Simulation summary

formula & symmetry & system & functional & remark & result \\
\hline
ordered CdTe0.375Se0.625 & Cm & - & PBE & - & density 5.424 g/cm³; mean distance to the nearest neighbour 2.719 Å; lattice constant a 15.56 Å; lattice constant b 8.990 Å; lattice constant c 7.343 Å; β of the conventional cell 90.01 ° \\
ordered Sn0.25Si0.75 & R3 & neutral Sn monovacancy (VSn) (site 3 of 3), 24-atom supercell & PW91 & - & calculated gap between filled and empty levels 0.000 eV \\
ordered AlP0.5Sb0.5 & P-4m2 & Si-on-Sb substitution (SiSb), 1/8 substitution & rVV10 & - & substitution energy 0.9 eV \\
RbLuSe2 & R-3m & (11-20) surface, slab thickness = 8.3 Å & HSE06@PBE & - & ionization potential 5.1 eV \\
Ta2WMoP4 & Amm2 & Te-on-P substitution (TeP) (next to 1 Mo, 4 Ta and 1 W), 1/12 substitution & r²SCAN+D3(BJ) & doubtful: it includes the strain energy of another functional's geometry & substitution energy 3.2 eV \\
NbSe2 & P63/mmc & atomically thin sheet, number of layers: 2 & PBE+D3(BJ) & - & density of states within about 0.2 eV of the Fermi level 0.745 states/eV per atom \\
In3As2Sb & I-4m2 & (100) surface, slab thickness = 4.4 Å & r2SCAN & - & surface energy 0.4 J/m² \\
LaCo3NiZn & P-6m2 & - & PBE & doubtful: it includes the strain energy of another functional's geometry & energy of mixing from LaNi4Zn and LaCo4Zn in the P-6m2 structure 15.10 meV/atom \\
CdPbSnS3 & Pm & - & PET-MAD-S 1.6 (machine-learned potential) & - & highest zone-centre vibration of the computed cell 271.1 cm⁻¹ \\
HfO2 & P42/nmc & (100) surface, slab thickness = 5.4 Å & HSE06@PBE & - & ionization potential 6.0 eV \\
Y4S5O & P21212 & - & PBEsol & - & shear modulus (Hill average) 20.72 GPa; Young's modulus (Hill average) 56.88 GPa; highest zone-centre vibration of the computed cell 408.3 cm⁻¹; energy of mixing from Y2O3 and Y2S3 in the Pbcn structure 38.56 meV/atom \\
ordered PbS0.5Se0.5 & P4/mmm & - & PET-MAD-S 1.6 (machine-learned potential) & - & volume 28 Å³ per atom \\